Computed values

[TASK] regular C-C bond with an additional Cl near the polar 4H-SiC/SiO2 interface (model 4), interface 1 (SiO2 on the silicon face, (0001), of 4H-SiC), 1.1 Å into the 4H-SiC (remark: one site in one model; a metastable level in HSE06; the passivant doesn't stay bonded at the defect; the defect moves or rebonds away from this site; its depth differs with its charge; the same calculation in HSE06 missed its lab check): ε(0/-1) − E_VBM, 4H-SiC = 0.75 eV